Computed values

Q: What does r2SCAN meta-GGA give for Cd4ZnHgS3Te3 (Cm)?
A: The energy relative to the composition-weighted average of Cd4Hg2S3Te3 and Cd4Zn2S3Te3 in their Cm forms is -5.579 meV/atom.